Computed values

first intermediate in the aqueous cleavage of the B-N bond of B(NH2)(OH)-NHB(NH2)2 (a cluster model of boron nitride) by HF, 3 further explicit waters, etchant at 1 mol/L, associative path; at this point: adduct
functional: ωB97M-V/SMD//B3LYP-D4
B-N Wiberg bond order (bond to the leaving group): 0.84
intrinsic atomic orbital charge on the central B: 0.90 e
intrinsic atomic orbital charge on the leaving N: -0.87 e
B-F Wiberg bond order (new bond): 0.68